formula	symmetry	case	method	remark	result
gas-phase reaction AlH2F → AlH + HF	-	-	rev-vdW-DF2//PBE0-D3(BJ)	the same calculation in ωB97M-V missed its lab check	heat of reaction, ΔH, at 298 K 294.2 kJ/mol
the gas-phase dissociative electron attachment e⁻ + AlMeCl2 → AlCl2⁻ + CH3	-	-	CCSD(T)//ωB97X-D3(BJ)	not checked against measurements	thermochemical onset at 0 K 1.23 eV
polar orthorhombic Hf0.5Zr0.5O2 (S.G. 29, Pca21), 6.25% O site vacancies, uncompensated	-	0 GPa, Hf16Zr16O60 quasirandom supercell, single configuration, single domain, 1-axis on the long axis, 3-axis on the polarization vector as defined from cubic fluorite	r2SCAN+rVV10	-	electronic (clamped-ion) part of the piezoelectric coefficient e33 0.65 C m⁻²; e33 − e33^(0), with e33^(0) the clamped-ion term -2.86 C m⁻²; clamped-ion C33 400 GPa
adsorbate-free Mo (110) facet	-	surface Mo atom (bonded to 10 Mo, and to Al of the adsorbate; 0.1 Å below the adsorbate-free surface's top heavy atom; one of 2 alike) beside reacted AlMe2(OiPr) (split into C4H10AlO (on Mo) and CH3 (on Mo)), 0.89 nm⁻² coverage	r2SCAN+rVV10	other products may be lower	shortest Mo-Mo bond distance 2.57 Å; longest Mo-Mo bond distance 3.24 Å; bond length between surface Mo and adsorbate Al 2.62 Å
one Ru atom on suspended single-layer 1H-WS2 with a vacancy cluster of one W plus its six nearest-neighbour S atoms	-	as adsorbed, periodic sheet model with 74 atoms	r2SCAN+rVV10	-	HOMO level, with the atom-side vacuum level as zero -5.68 eV; bottom empty electronic level, measured from the vacuum level on the side where the atom sits -5.41 eV
intermetallic Re2Al	I4/mmm	0.2 at% Al above stoichiometry	RPBE + dilute-defect thermodynamics	the same calculation in r2SCAN missed its lab check on diffusion in compounds; the path's top is no true saddle, so the barrier is a little low	Q_eff for basal-plane diffusion via Re vacancies at 300 °C, E_f + E_m 3.90 eV
tantalum boride Ta3B2	P4/mbm	-	TASK	not checked against measurements	ballistic-limit conductance per cross-sectional area, current crossing the (001) plane 0.605 ×10¹⁵ S/m²; ballistic-limit conductance per cross-sectional area, current crossing the (100) plane 0.444 ×10¹⁵ S/m²; ballistic-limit conductance per cross-sectional area, current crossing the (110) plane 0.434 ×10¹⁵ S/m²; ballistic-limit conductance per cross-sectional area, current crossing the (101) plane 0.555 ×10¹⁵ S/m²; ballistic-limit conductance per cross-sectional area, current crossing the (111) plane 0.526 ×10¹⁵ S/m²; orientation-averaged ballistic conductance per unit area 0.485 ×10¹⁵ S/m²
gas-phase reaction e + Si(SiH3)F2 → SiH3⁺ + SiF2 + 2e	-	-	PBE0-D3(BJ)//ωB97X-D3(BJ)	not checked against measurements	thermochemical onset at 0 K 9.59 eV